Crystal	Space group	Case	Functional	Remark	Smallest-magnitude principal component of A(²⁷Al) [MHz]	Intermediate-magnitude principal value of the ²⁷Al hyperfine tensor [MHz]	Largest-magnitude principal value of the ²⁷Al hyperfine tensor [MHz]
wurtzite aluminum nitride	P63mc, no. 186	Zr_Al-Hf_Al associate, charge +1, spin 1/2, about C1 symmetry, nucleus: Al with 4 N at 1.87 to 1.91 Å, 3.09 Å from the atom with the most spin	HSE06	the isotropic part lacks core polarization	0.35	-9.64	-9.73
alpha-alumina	-	Au_i, charge 0, spin 1/2, about C1 symmetry, nucleus: Al with 5 O at 1.77 to 1.99 Å, 2.41 Å from the atom with the most spin	HSE06	this charge is never the stable one; the isotropic part lacks core polarization	64.2	64.4	77.9